Q: What does r2SCAN+D3(BJ) give for BiSbSeTe2 in P2/m?
A: The mean electron mass is 0.10 m_e.

Q: What does BLYP give for rutile-type IrO2?
A: The energy of formation is -0.98 eV/atom.
In experiments on IrO2 (P42/mnm), the formation enthalpy is -242 kJ/mol, or -0.836 eV/atom (tetragonal).

Q: What does rVV10 give for a 2D slab of SnZrS4 in #10 (2 ML)?
A: The cleavage energy is 0.37 J/m2.

Task: estimate the HSE06 result for a neutral Al-site vacancy (VAl) (site 2 of 2) in InAl2ScO6 in #146 (40-atom supercell).
Answer: calculated widest gap near the Fermi level 3.112 eV, calculated gap between filled and empty levels 1.103 eV, net spin moment of the cell 3 μB and largest spin moment on one atom 0.567 μB